Mg₃Ga₂Al (space group No. 72) | DFT (r2SCAN) | elastic constant C11 94.2 GPa | elastic constant C12 35.5 GPa | elastic constant C13 35.4 GPa | elastic constant C22 118 GPa | elastic constant C23 31.6 GPa | elastic constant C33 86.1 GPa
Sc₃Zr₂Al (space group No. 65) | DFT (r2SCAN) | elastic constant C44 53.9 GPa | elastic constant C55 62.6 GPa | elastic constant C66 67.4 GPa
Ag₂Mn₃(P₂O₇)₂ (space group No. 2) | r²SCAN+U | elastic constant C44 24.8 GPa | elastic constant C55 41.7 GPa | elastic constant C66 44.3 GPa | elastic constant C14 6.3 GPa | elastic constant C15 -10.9 GPa | elastic constant C16 4.3 GPa
CuGeO3 (space group P21/c) | DFT (r2SCAN) | elastic constant C44 55.0 GPa | elastic constant C55 94.4 GPa | elastic constant C66 73.1 GPa | elastic constant C15 28.8 GPa | elastic constant C25 -9.7 GPa | elastic constant C35 30.5 GPa
CuMn₂Fe₃(PO₄)₆ (space group No. 1) | r²SCAN+U | elastic constant C24 9.8 GPa | elastic constant C25 -1.0 GPa | elastic constant C26 23.8 GPa | elastic constant C34 6.6 GPa | elastic constant C35 -16.9 GPa | elastic constant C36 13.7 GPa
K3CaCe2O6 (space group C2/m) | r²SCAN+U | elastic constant C46 1.3 GPa
Hg2Br3F (space group C2/m) | r²SCAN+rVV10 | elastic constant C44 7.7 GPa | elastic constant C55 3.8 GPa | elastic constant C66 6.6 GPa | elastic constant C15 -3.7 GPa | elastic constant C25 -4.3 GPa | elastic constant C35 -5.1 GPa
LaRh₂GeN (space group No. 63) | DFT (r2SCAN) | elastic constant C11 209 GPa | elastic constant C12 134 GPa | elastic constant C13 139 GPa | elastic constant C22 250 GPa | elastic constant C23 123 GPa | elastic constant C33 271 GPa
VO(SeO₄) (space group No. 15) | DFT (r2SCAN) | elastic constant C44 55.4 GPa | elastic constant C55 104 GPa | elastic constant C66 43.3 GPa | elastic constant C15 29.7 GPa | elastic constant C25 -6.1 GPa | elastic constant C35 -59.5 GPa
Mg₈Au₂In₃ (space group No. 65) | DFT (r2SCAN) | elastic constant C44 29.2 GPa | elastic constant C55 22.9 GPa | elastic constant C66 29.8 GPa
BaAg5S4 (space group P-1) | r²SCAN+rVV10 | elastic constant C44 16.2 GPa | elastic constant C55 15.5 GPa | elastic constant C66 14.6 GPa | elastic constant C14 10.6 GPa | elastic constant C15 -3.3 GPa | elastic constant C16 -10.1 GPa
Gd₂IrO₆ (space group No. 19) | DFT (r2SCAN) | elastic constant C11 224 GPa | elastic constant C12 109 GPa | elastic constant C13 110 GPa | elastic constant C22 220 GPa | elastic constant C23 88.5 GPa | elastic constant C33 201 GPa
YCuAg (space group C2/m) | DFT (r2SCAN) | elastic constant C46 1.8 GPa
Ca₄Pd₂Al₃ (space group No. 12) | DFT (r2SCAN) | elastic constant C11 49.4 GPa | elastic constant C12 42.0 GPa | elastic constant C13 20.6 GPa | elastic constant C22 73.5 GPa | elastic constant C23 39.6 GPa | elastic constant C33 62.1 GPa
La₂PtSi (space group No. 38) | DFT (r2SCAN) | elastic constant C44 20.4 GPa | elastic constant C55 29.5 GPa | elastic constant C66 32.4 GPa
MnCo5Ga2 (space group I4/mmm) | DFT (r2SCAN) | elastic constant C11 346 GPa | elastic constant C12 76.4 GPa | elastic constant C13 149 GPa | elastic constant C33 273 GPa | elastic constant C44 129 GPa | elastic constant C66 60.2 GPa
Bi2CuF12 (space group P-1) | r²SCAN+rVV10 | elastic constant C11 45.0 GPa | elastic constant C12 15.1 GPa | elastic constant C13 16.0 GPa | elastic constant C22 74.7 GPa | elastic constant C23 20.5 GPa | elastic constant C33 45.7 GPa
LaYGaSn (space group No. 38) | DFT (r2SCAN) | elastic constant C44 34.7 GPa | elastic constant C55 31.5 GPa | elastic constant C66 65.9 GPa
YbPtAl (space group No. 62) | DFT (r2SCAN) | elastic constant C11 145 GPa | elastic constant C12 88.5 GPa | elastic constant C13 70.9 GPa | elastic constant C22 149 GPa | elastic constant C23 97.2 GPa | elastic constant C33 149 GPa
La₃ZnAlS₇ (space group No. 173) | DFT (r2SCAN) | elastic constant C11 112 GPa | elastic constant C12 34.8 GPa | elastic constant C13 47.5 GPa | elastic constant C33 64.6 GPa | elastic constant C44 32.7 GPa
Y₃RuGa (space group No. 69) | DFT (r2SCAN) | elastic constant C11 171 GPa | elastic constant C12 34.4 GPa | elastic constant C13 32.8 GPa | elastic constant C22 97.6 GPa | elastic constant C23 41.2 GPa | elastic constant C33 129 GPa
ScPSe₄ (space group No. 12) | r²SCAN+rVV10 | elastic constant C46 -3.8 GPa
Sr₂Zn₃In₆ (space group No. 189) | DFT (r2SCAN) | elastic constant C11 97.5 GPa | elastic constant C12 29.5 GPa | elastic constant C13 21.9 GPa | elastic constant C33 89.8 GPa | elastic constant C44 17.5 GPa
Er₂Mo₃Si₄ (space group No. 14) | DFT (r2SCAN) | elastic constant C11 300 GPa | elastic constant C12 117 GPa | elastic constant C13 94.8 GPa | elastic constant C22 296 GPa | elastic constant C23 88.8 GPa | elastic constant C33 330 GPa